Simulation summary

At the N12 level, the neutral Ta vacancy in Ta3V3Rh2 [R32] (32-atom supercell, elemental reference states) (remark: doubtful: it includes the strain energy of another functional's geometry) shows a defect formation energy of 3.9 eV.
According to r²SCAN+SOC, a neutral Nb vacancy (8-fold site) in Nb6WRh [I4/mmm] (32-atom cell, from the pure elements) (remark: doubtful: it includes the strain energy of another functional's geometry) has a defect formation energy of 3.3 eV.
According to hybrid DFT (HSE06), the neutral Ir vacancy in Ir3Si7 [Im-3m] (40-atom host supercell, Ir-rich regime) (remark: doubtful: it includes the strain energy of another functional's geometry) has a defect formation energy of 6.1 eV.
According to r²SCAN+D3(BJ), the neutral Te vacancy in In2STe2 [Fdd2] (30-atom supercell, elemental reference states) (remark: doubtful: it includes the strain energy of another functional's geometry) has a defect formation energy of 1.4 eV.
At the DFT (PBEsol) level, the neutral La vacancy (13-fold site) in CaLa2Zn [P4mm] (32-atom supercell, elemental reference states) (remark: doubtful) shows a defect formation energy of 1.5 eV.
At the DFT (r2SCAN) level, the neutral Ir vacancy in Sr2IrZn [R3m] (28-atom supercell, elemental reference states) shows a defect formation energy of 0.9 eV.
According to DFT (PBEsol), a neutral native Br interstitial in Cs2NaAsBr6 [Fm-3m] (30-atom supercell, elemental reference states) has a defect formation energy of 1.0 eV.
At the DFT (PBEsol) level, the neutral Pb vacancy (site 4 of 4) in Pb4Sn2Se3Te3 [P1] (24-atom supercell, elemental reference states) shows a defect formation energy of 1.5 eV.
At the DFT (PBEsol) level, the neutral Ga vacancy (site 3 of 3) in Mg2PdGa8 [P4/mmm] (33-atom supercell, elemental reference states) shows a defect formation energy of 0.6 eV.
According to PET-MAD-S 1.6 (machine-learned potential), a neutral Mg antisite on the Zn site (next to 2 Se and 2 Te) in MgZn3Se3Te [Amm2] (32-atom supercell, elemental reference states) has a defect formation energy of -0.9 eV.
According to hybrid DFT (HSE06), a neutral In vacancy in Pd9CuIn2 [P4/mmm] (24-atom cell, from the pure elements) (remark: doubtful: it includes the strain energy of another functional's geometry) has a defect formation energy of 3.8 eV.
At the DFT (PBEsol) level, a neutral Cu antisite on the At site in Sr2CuO2At [R-3m] (42-atom supercell, elemental reference states) shows a defect formation energy of 3.9 eV.